| formula | system | method | remark | result |
|---|---|---|---|---|
| amorphous 2:3:1 indium-gallium-zinc oxide | In atom (bonded to 5 O at 2.04 to 2.30 Å), defect-free, quenched sample 2 | DFT-r2SCAN | such values missed their lab check, which had only other elements; a learned potential made the glass | ¹¹⁵In NMR quadrupolar coupling parameter C_Q -249 MHz; ηQ 0.35 |
| reduced-density amorphous InGaZnO₄ (ρ = 4.75 g cm⁻³) | In atom (bonded to 5 O; 3.77 Å from the defect) at an O vacancy holding one H (charge +1; as H on metal; the missing O was bonded to 1 In and 3 Zn; nearest metals Zn at 1.9 Å, In at 1.9 Å, Zn at 2.0 Å, Zn at 3.1 Å and Zn at 3.2 Å) | HSE06 on r2SCAN geometries | such values missed their lab check, which had only other elements; a learned potential made the glass | ¹¹⁵In NMR quadrupolar coupling parameter C_Q -97 MHz |
| amorphous 3:1:2 indium-gallium-zinc oxide | In atom (bonded to 6 O; to 5 O without the defect; 3.78 Å from the defect) at an O vacancy (charge 0; the missing O was bonded to 1 In, 1 Ga and 2 Zn; nearest metals Ga at 1.7 Å, Zn at 1.8 Å, Zn at 1.9 Å, In at 2.6 Å and Ga at 3.3 Å) | HSE06 on r2SCAN geometries | such values missed their lab check, which had only other elements; a learned potential made the glass | ¹¹⁵In NMR quadrupolar coupling parameter C_Q 276 MHz |
| amorphous 4:2:3 indium-gallium-zinc oxide | In atom (bonded to 5 O and 1 H; to 5 O without the defect; 2.12 Å from the defect) at interstitial H (charge -1; as H on metal; nearest metals In at 1.9 Å, In at 2.1 Å, In at 3.0 Å, Zn at 3.3 Å and Ga at 3.6 Å) | DFT-r2SCAN | such values missed their lab check, which had only other elements; a learned potential made the glass; usually not the lowest form at this charge | ¹¹⁵In NMR quadrupolar coupling parameter C_Q -261 MHz; ηQ 0.42 |
| amorphous 4:1:1 indium-gallium-zinc oxide | In atom (bonded to 6 O; 3.87 Å from the defect) at an O vacancy (charge 0; the missing O was bonded to 3 In; nearest metals In at 1.5 Å, In at 1.9 Å, In at 2.9 Å, In at 3.5 Å and In at 3.7 Å) | DFT-r2SCAN | such values missed their lab check, which had only other elements; a learned potential made the glass; the structure isn't a minimum in HSE06 | ¹¹⁵In NMR quadrupolar coupling parameter C_Q 133 MHz; ηQ 0.67 |
| amorphous In-Ga-Zn oxide (In:Ga:Zn = 2:1:1) | In atom (bonded to 6 O at 2.07 to 2.42 Å), defect-free, quenched sample 6 | r2SCAN with semicore states | such values missed their lab check, which had only other elements; a learned potential made the glass | ¹¹⁵In NMR quadrupolar coupling parameter C_Q 332 MHz |
| amorphous 5:1:6 indium-gallium-zinc oxide | In atom (bonded to 6 O; 3.59 Å from the defect) at an O vacancy holding two H (charge 0; as two H on metals; the missing O was bonded to 1 In, 1 Ga and 1 Zn; nearest metals Zn at 1.9 Å, Ga at 1.9 Å, In at 2.3 Å, Zn at 3.4 Å and Zn at 3.5 Å) | DFT-r2SCAN | such values missed their lab check, which had only other elements; a learned potential made the glass | ¹¹⁵In NMR quadrupolar coupling parameter C_Q -298 MHz; ηQ 0.70 |
| amorphous 1:3:2 indium-gallium-zinc oxide | In atom (bonded to 6 O; 3.14 Å from the defect) at interstitial H (charge -1; as H on metal; nearest metals Zn at 1.7 Å, Zn at 1.7 Å, Zn at 2.4 Å, Zn at 3.1 Å and In at 3.1 Å) | LAK on r2SCAN geometries | such values missed their lab check, which had only other elements; a learned potential made the glass; usually not the lowest form at this charge | ¹¹⁵In NMR quadrupolar coupling parameter C_Q -207 MHz |
| amorphous 1:1:4 indium-gallium-zinc oxide | In atom (bonded to 5 O; 2.80 Å from the defect) at interstitial H (charge -1; as a hydroxyl; nearest metals Zn at 2.5 Å, Zn at 2.6 Å, In at 2.7 Å, In at 2.8 Å and Zn at 2.9 Å) | LAK on r2SCAN geometries | such values missed their lab check, which had only other elements; a learned potential made the glass; it may ionize in a larger cell; metals trap two of the electrons, and in HSE06 such forms are almost never as stable as charge +1; the sign means little, as η is near 1 | ¹¹⁵In NMR quadrupolar coupling parameter C_Q -129 MHz |
| amorphous 1:1:2 indium-gallium-zinc oxide | In atom (bonded to 5 O at 2.03 to 2.22 Å), defect-free, quenched sample 3 | LAK on r2SCAN geometries | such values missed their lab check, which had only other elements; a learned potential made the glass | ¹¹⁵In NMR quadrupolar coupling parameter C_Q 346 MHz |
| amorphous 5:1:3 indium-gallium-zinc oxide | In atom (bonded to 5 O and 1 H; to 5 O without the defect; 2.30 Å from the defect) at an O vacancy holding two H (charge +2; as one H on metal and a hydroxyl; the missing O was bonded to 3 In and 1 Ga; nearest metals Ga at 1.8 Å, In at 2.3 Å, In at 2.3 Å, In at 2.3 Å and In at 3.5 Å) | DFT-r2SCAN | such values missed their lab check, which had only other elements; a learned potential made the glass | ¹¹⁵In NMR quadrupolar coupling parameter C_Q -281 MHz; ηQ 0.25 |
| amorphous In-Zn oxide (In:Zn = 1:1) | In atom (bonded to 5 O and 1 H; to 5 O without the defect; 1.94 Å from the defect) at interstitial H (charge -1; as H on metal; nearest metals Zn at 1.6 Å, In at 1.9 Å, Zn at 2.4 Å, Zn at 2.7 Å and In at 2.8 Å) | DFT-r2SCAN | such values missed their lab check, which had only other elements; a learned potential made the glass; usually not the lowest form at this charge | ¹¹⁵In NMR quadrupolar coupling parameter C_Q 95 MHz; ηQ 0.84 |
| In₂O₃ (amorphous) | In atom (bonded to 6 O at 2.06 to 2.31 Å), defect-free, quenched sample 3 | HSE06 on r2SCAN geometries | such values missed their lab check, which had only other elements; a learned potential made the glass | ¹¹⁵In NMR quadrupolar coupling parameter C_Q 292 MHz |
| amorphous 10:1:1 indium-gallium-zinc oxide | In atom (bonded to 5 O at 2.08 to 2.43 Å), defect-free, quenched sample 3 | HSE06 on r2SCAN geometries | such values missed their lab check, which had only other elements; a learned potential made the glass | ¹¹⁵In NMR quadrupolar coupling parameter C_Q -247 MHz |
| amorphous 1:4:1 indium-gallium-zinc oxide | In atom (bonded to 5 O at 2.03 to 2.35 Å), defect-free, quenched sample 2 | HSE06 on r2SCAN geometries | such values missed their lab check, which had only other elements; a learned potential made the glass | ¹¹⁵In NMR quadrupolar coupling parameter C_Q -316 MHz |
| amorphous indium-zinc oxide (1:2 In:Zn) | In atom (bonded to 5 O and 1 H; to 6 O without the defect; 2.16 Å from the defect) at an O vacancy holding one H (charge -1; as H on metal; the missing O was bonded to 4 In; nearest metals In at 1.9 Å, In at 2.2 Å, In at 2.3 Å, In at 2.7 Å and Zn at 2.9 Å) | DFT-r2SCAN | such values missed their lab check, which had only other elements; a learned potential made the glass; it may ionize in a larger cell; metals trap two of the electrons, and in HSE06 such forms are almost never as stable as charge +1 | ¹¹⁵In NMR quadrupolar coupling parameter C_Q 217 MHz; ηQ 0.60 |